Simulation summary

At the ωB97X-D3(BJ) level, the reactant complex of the gas-phase ligand exchange Ni(Me-amd)2 + BH3 → NiH(Me-amd) + BH2N(C(CH3)(NCH3))(CH3) (singlet; Me-amd: N,N'-dimethylacetamidinate) (remark: spin-contaminated) shows a boron–nitrogen distance for the bond that the reaction forms of 1.63 Å and a boron-nitrogen bond order from Mayer analysis for the bond that the reaction forms of 0.68.